Calculated properties

Q: What does DFT (PBE) give for KMoS2 [P-1, #2] (remark: doubtful)?
A: The orientationally averaged effective hole mass (harmonic average) is 2.414 mₑ.

Task: estimate the DFT (PBE) result for HfO6Si2 [C222, #21] (-2% axial strain in the [010] direction) (remark: doubtful).
Answer: orientationally averaged effective hole mass (harmonic average) 2.361 mₑ

Task: estimate the DFT (LDA) result for CdMnSe3Zn [Imm2, #44] (remark: not the ground state; doubtful: the gap is so narrow that the bands may be inverted).
Answer: orientationally averaged effective hole mass (harmonic average) 0.153 mₑ

Q: What does DFT (PBE) give for LiNa5S6 [Amm2, #38] (under biaxial strain of +2.4% in the (010) plane)?
A: The orientationally averaged effective hole mass (harmonic average) is 0.984 mₑ.

Q: What does mBJ give for HgIPZn [Pmm2, #25] (under biaxial strain of -2% in the (001) plane) (remark: doubtful)?
A: The orientationally averaged effective hole mass (harmonic average) is 0.517 mₑ.

Q: What does DFT (PBEsol) give for AlInN3Sc [Cm, #8] (Cm ordering, 29% unlike pairs)?
A: The orientationally averaged effective hole mass (harmonic average) is 0.621 mₑ.

Task: estimate the DFT (r2SCAN) result for Sc4AlN5 [I4/mmm].
Answer: orientationally averaged effective hole mass (harmonic average) 0.353 mₑ

Q: What does DFT (PBE) give for antifluorite Li2Te [Fm-3m]?
A: The orientationally averaged effective hole mass (harmonic average) is 0.469 mₑ.

Task: estimate the GLLB-SC result for Cd2ZnSe3 [I-4m2].
Answer: orientationally averaged effective hole mass (harmonic average) 0.236 mₑ

Task: estimate the DFT (PBEsol) result for IInLiP [R3m, #160] (remark: doubtful).
Answer: orientationally averaged effective hole mass (harmonic average) 0.363 mₑ

Task: estimate the DFT (PBE) result for Cd2MgTe4Zn [Cm, #8].
Answer: orientationally averaged effective hole mass (harmonic average) 0.216 mₑ

Task: estimate the DFT (LDA) result for AlAsGaP [R3m, #160].
Answer: orientationally averaged effective hole mass (harmonic average) 0.222 mₑ

Q: What does optB86b-vdW give for a two-dimensional crystal of PS3Sn?
A: The orientationally averaged effective hole mass (harmonic average) is 3.164 mₑ.

Task: estimate the DFT (PBE) result for BiCu2S4Sb [P2_1/m, #11] (-1.2% axial strain in the [010] direction).
Answer: orientationally averaged effective hole mass (harmonic average) 1.134 mₑ, E(ε) − E(0) 0.788 meV per atom and σ (uniaxial, tension positive) -0.874 GPa

Q: What does GLLB-SC give for O2SSeSr2 [Cc, #9] (under biaxial strain of +3% in the (001) plane) (remark: doubtful)?
A: The orientationally averaged effective hole mass (harmonic average) is 2.110 mₑ.

Task: estimate the DFT (PBE) result for cinnabar mercury(II) telluride.
Answer: orientationally averaged effective hole mass (harmonic average) 0.674 mₑ
Measurements on HgTe (zincblende, F-43m) find a hole mass of 0.4 m_e.

Q: What does mBJ give for LaNb2O8Sc [I-4, #82]?
A: The orientationally averaged effective hole mass (harmonic average) is 2.019 mₑ.

Task: estimate the DFT (PBEsol) result for AlGaMgO4 [R3m, #160] (under biaxial strain of -1.2% in the (11-20) plane).
Answer: orientationally averaged effective hole mass (harmonic average) 1.030 mₑ, E(ε) − E(0) 2.290 meV per atom and half-trace of the in-plane stress tensor (compression negative) -2.749 GPa

Task: estimate the DFT (PBE) result for CdMgO4Zn2 [P3m1, #156] (under biaxial strain of -1% in the (0001) plane).
Answer: orientationally averaged effective hole mass (harmonic average) 0.502 mₑ, E(ε) − E(0) 1.640 meV per atom and half-trace of the in-plane stress tensor (compression negative) -1.819 GPa

Task: estimate the MS2 result for I8TiZr [P2, #3].
Answer: orientationally averaged effective hole mass (harmonic average) 0.586 mₑ

Q: What does TASK give for In2AlPAs2 [Imm2] (+3% shear strain between [010] and [001])?
A: The orientationally averaged effective hole mass (harmonic average) is 0.238 mₑ.

Task: estimate the DFT (PBEsol) result for O2SnZn [P4mm, #99] (remark: doubtful).
Answer: orientationally averaged effective hole mass (harmonic average) 1.065 mₑ

Q: What does r2SCAN+rVV10 give for HfO3Sn [R-3, #148] (under biaxial strain of -1.5% in the (0001) plane)?
A: The orientationally averaged effective hole mass (harmonic average) is 0.505 mₑ, the E(ε) − E(0) is 5.579 meV per atom and the half-trace of the in-plane stress tensor (compression negative) is -3.425 GPa.

Q: What does DFT (PBEsol) give for AgS3Ta [R3c, #161]?
A: The orientationally averaged effective hole mass (harmonic average) is 1.017 mₑ, the G_Hill is 16.97 GPa, the VRH Young's modulus is 47.80 GPa, the elastic constant C11 is 126.4 GPa and the elastic constant C12 is 86.10 GPa.